DFT results

[r2SCAN+rVV10] MnSn15Te16 [Im-3m]: total magnetic moment per atom = 0.00 Bohr magnetons per atom
[PBEsol] hexagonal Nb4SnC3 [P63/mmc, no. 194]: total magnetic moment per atom = 0.00 Bohr magnetons per atom
[r2SCAN] fergusonite LaNbO4 [C2/c]: total magnetic moment per atom = 0.00 Bohr magnetons per atom
[r2SCAN+rVV10] K3AlF6 [Fm-3m]: total magnetic moment per atom = 0.00 Bohr magnetons per atom
[r2SCAN] cubic LiPdAl2 [Fm-3m, no. 225]: total magnetic moment per atom = 0.00 Bohr magnetons per atom
[r2SCAN] trigonal Cr2Mn3Ga [P-3m1, no. 164]: total magnetic moment per atom = 0.78 Bohr magnetons per atom
[r2SCAN+rVV10] orthorhombic AsO2 [Pnma, no. 62]: total magnetic moment per atom = 0.00 Bohr magnetons per atom
[r2SCANh] triclinic Sn24Ge7O37(SO3) [P1, no. 1]: total magnetic moment per atom = 0.00 Bohr magnetons per atom
[r2SCAN] Nd2O2(O2) [C2/m] (remark: 4f moments left out): total magnetic moment per atom = 0.00 Bohr magnetons per atom
[LDA] triclinic Ca3Ga3N5 [P-1, no. 2]: total magnetic moment per atom = 0.00 Bohr magnetons per atom
[r2SCAN] Bi12In3TiO28 [P1] (remark: the magnetic order is undecided): total magnetic moment per atom = 0.00 Bohr magnetons per atom
[r2SCAN] Mo3Si4 [I4/mmm]: total magnetic moment per atom = 0.00 Bohr magnetons per atom